[r2SCAN+rVV10] initially clean Al(100) after adsorption of 9.4 O atoms per nm², reaction O(g) → O(surface), simulation cell with a 1.27 nm² cross-section parallel to the surface (remark: this method missed its lab check; a rebuilt layer, which a real surface needn't reach): mean reaction energy between zero coverage and this coverage = -7.77 eV
[rev-vdW-DF2//r2SCAN+rVV10] m-HfO2(-111), clean before modification, with 5.3 O nm⁻² converted to 2 Br each, reaction O(surface) + Br2(g) → 2 Br(surface) + 1/2 O2(g), simulation cell with a 1.31 nm² cross-section parallel to the surface (remark: not checked against measurements; a rebuilt layer, which a real surface needn't reach): mean reaction energy between zero coverage and this coverage = 0.77 eV
[rev-vdW-DF2//r2SCAN+rVV10] Si(110), with one H on each top Si atom, after adsorbing 0.8 HF per nm², reaction HF(g) → HF(surface, split or whole), 1.25 nm² cell (remark: r2SCAN+rVV10 missed its lab check on metals; a rebuilt layer, which a real surface needn't reach): mean reaction energy between zero coverage and this coverage = -0.66 eV
[rev-vdW-DF2//r2SCAN+rVV10] AlN(0001), with NH2 on three in four of the top Al atoms and NH3 on the rest, after replacing 9.0 NH2 per nm² by F, reaction NH2(surface) + 1/2 F2(g) → F(surface) + 1/2 N2(g) + H2(g), 1.00 nm² cell (remark: not checked against measurements; the polar slab has an unscreened field): mean reaction energy between zero coverage and this coverage = -3.20 eV
[HSE06//r2SCAN+rVV10] initially bare amorphous Al2O3, after adsorbing 7.2 HF per nm², reaction HF(g) → HF(surface, split or whole), 1.11 nm² cell (remark: not checked against measurements; a rebuilt layer, which a real surface needn't reach; one patch of a glass that a learned potential made): mean reaction energy between zero coverage and this coverage = -1.46 eV, avg. reaction energy, initial coverage 5.4 nm⁻², final coverage as stated = -1.11 eV
[RPBE//r2SCAN+rVV10] initially bare Cu(110), after adsorbing 11.2 F per nm², reaction 1/2 F2(g) → F(surface), 0.72 nm² cell (remark: r2SCAN+rVV10 missed its lab check; a rebuilt layer, which a real surface needn't reach): mean reaction energy between zero coverage and this coverage = -2.48 eV, avg. reaction energy, initial coverage 8.4 nm⁻², final coverage as stated = -2.11 eV